Simulation summary

| Crystal | System | Theory | Remark | Result |
|---|---|---|---|---|
| bare θ-TaN(0001), ending in Ta | surface Ta atom (bonded to H and 3 N, and to S of the adsorbate; level with the adsorbate-free surface's top heavy atom) beside reacted EtSH (split into C2H5 (on Ta), S (on Ta) and H (on Ta)), adsorbate coverage of 1.12 per nm² | r2SCAN on r2SCAN+rVV10 geometries | the surface is metastable, as it has a lower form; other products may be lower | Bader charge of Ta (ground state) 1.19 e; Bader charge of Ta (with the core hole, counting its charge) 0.57 e |
| bare Ta(110) | surface Ta atom (bonded to H and 10 Ta; level with the adsorbate-free surface's top heavy atom; one of 2 alike) beside the adsorbed product of the step N2H4 → NHNH2* + H* (N2H4 dissociates at a bond to H), coverage 0.81 per nm² | r2SCAN on r2SCAN+rVV10 geometries | the product may have lower forms | Bader charge of Ta (ground state) 0.04 e; Bader charge of Ta (with the core hole, counting its charge) -0.64 e; range of the initial-state Ta 4f7/2 shifts over the like atoms (highest less lowest) 0.06 eV |